compound; space group; system; theory; result
rhombohedral Sc₂In₂Al₃N₇; No. 160; -3% (0001) biaxial strain; DFT (PBEsol); "harmonic mean of the directional hole effective masses 0.591 m_0; strain-induced change in total energy 32.70 meV per atom; average in-plane normal stress (+ tensile, − compressive) -17.51 GPa"
Ga2BSbAs2; P3m1; -; DFT (PBEsol); "harmonic mean of the directional hole effective masses 0.127 m_0; shear modulus (VRH average) 52.17 GPa; Young's modulus E in the Hill approximation 127.9 GPa; elastic stiffness coefficient c11 154.1 GPa; elastic stiffness coefficient c12 41.50 GPa"